DFT results

compound; symmetry; case; functional; remark; E_f [eV]
Pd4GeSe8; I-4m2, no. 119; neutral Ge on the Se site (3-fold site), 26-atom cell, μ_i = μ_i(pure element); r2SCAN-L; doubtful: it includes the strain energy of another functional's geometry; 0.08